Simulation summary

r2SCAN+rVV10 predicts that RbYbInSe3 [Cmcm, orthorhombic] has a saturation magnetization of 0.008 T and a Fermi-level spin polarization of -83 %.
r2SCAN+U predicts that K2Co3F8 [C2/m, monoclinic] has a saturation magnetization of 0.53 T.
DFT-r2SCAN predicts that Co2SbTe [P-6m2, hexagonal] has a saturation magnetization of 0.43 T and a Fermi-level spin polarization of -46 %.
DFT-r2SCAN predicts that CrFe3Rh6 [P21/m] has a saturation magnetization of 0.86 T and a Fermi-level spin polarization of -9 %.
DFT-r2SCAN gives VCrNi6 [Amm2, orthorhombic] a saturation magnetization of 0.64 T and a Fermi-level spin polarization of -17 %.
r2SCAN+U gives Ba2UF8 [I4/mmm, tetragonal] a saturation magnetization of 0.10 T.
DFT-r2SCAN predicts that Y2Co17H3 [R-3m] has a saturation magnetization of 1.32 T and a Fermi-level spin polarization of -65 %.
DFT-r2SCAN predicts that Co3Pd4 [C2/m] has a saturation magnetization of 0.92 T and a Fermi-level spin polarization of -66 %.
r2SCAN+rVV10 gives Eu3P2S8 [R-3c] a saturation magnetization of 0.77 T.
DFT-r2SCAN predicts that Ni5Al [C2/m, monoclinic] has a saturation magnetization of 0.39 T and a Fermi-level spin polarization of -59 %.
r2SCAN+U predicts that Cu3ZnNi4O12 [Im-3, cubic] has a saturation magnetization of 0.19 T and a Fermi-level spin polarization of 100 %.
DFT-r2SCAN predicts that VCrRuGe [F-43m] has a saturation magnetization of 0.22 T and a Fermi-level spin polarization of -98 %.